PET-OMat-S+D3(BJ) (machine-learned potential) run on La2HfO5 [Cmcm], Y substituting for La, 1 in 8 finished: energy of substitution = -0.31 eV